DFT results

| Crystal | Case | Theory | Remark | Result |
|---|---|---|---|---|
| a-InGaZnO (In:Ga:Zn = 2:1:2) with one O atom replaced by Cl | mean over sites, Fermi level at the conduction band minimum, against ½Cl2 and ½O2 | DFT-HSE06 | a learned potential made the glass; not checked against measurements | formation energy (charge +1) 1.98 eV |
| interstitial oxygen in amorphous indium gallium oxide (In:Ga = 3:1) | at a site where it rests at charge 0 as a peroxide ion, with O bonded to In at 2.13 Å, In at 2.32 Å, In at 2.38 Å, and O bonded to In at 2.14 Å, In at 2.15 Å, Fermi level at the conduction band minimum, against ½O2 | DFT-r2SCAN | a learned potential made the glass; not checked against measurements, and a related check on crystals missed; a single hole may be bound too weakly; one site in one model; includes a lasting rearrangement of the glass | formation energy (charge -1) 0.39 eV |
| one added water molecule (whole or as two hydroxyls) in amorphous In-Zn oxide (In:Zn = 1:3) | at a site beside a void where it rests at charge 0 as two hydroxyls, with O bonded to Zn at 1.95 Å, Zn at 2.09 Å, Zn at 2.13 Å, and O bonded to Zn at 2.01 Å, In at 2.19 Å, Zn at 2.46 Å, Fermi level at the conduction band minimum, against water vapour | HSE06 (relaxed in HSE06) | a learned potential made the glass; not checked against measurements, and a related check on crystals missed; without dispersion; one site in one model; includes a lasting rearrangement of the glass | formation energy (charge 0) -0.54 eV |
| H adatom on Mo(110) | - | optB88-vdW//rev-vdW-DF2 | the same calculation in rev-vdW-DF2 missed its lab check | formation energy (against H2(g)) -0.67 eV |
| F on O's site in amorphous InGaZnO4 (cooled at 3 K/ps) | at an O site originally bonded to Ga at 1.90 Å, Zn at 1.92 Å, Zn at 2.01 Å, In at 2.30 Å, Fermi level at the conduction band minimum, against ½F2 and ½O2 | DFT-HSE06 | a learned potential made the glass; not checked against measurements; one site in one model; a lower form of another sort isn't counted | formation energy (charge -1) 1.80 eV |
| CNC(CH2)NC adsorbed on Rh(111) | - | optB88-vdW//rev-vdW-DF2 | the same calculation in rev-vdW-DF2 missed its lab check | formation energy (against CH4(g), NH3(g) and H2(g)) 5.88 eV |
| atomic Ni adsorbed on Ni-terminated δ-Ni2Si(100) (axes b < a < c) | - | RPBE//rev-vdW-DF2 | the same calculation in rev-vdW-DF2 missed its lab check | formation energy (against Ni(s)) -0.08 eV |
| molecular O2 at an interstitial site in a-In-Ga-O (In:Ga atomic ratio 2:1) | at a site beside a void where it rests at charge 0 as a triplet O2 molecule, with O bonded to In at 2.62 Å, and O bonded to no metal, Fermi level at the conduction band minimum, against O2 gas | HSE06 (relaxed in HSE06) | a learned potential made the glass; not checked against measurements, and a related check on crystals missed; without dispersion; one site in one model | formation energy (charge 0) 1.44 eV; formation energy (charge -1) 0.89 eV; formation energy (charge -2) 0.65 eV |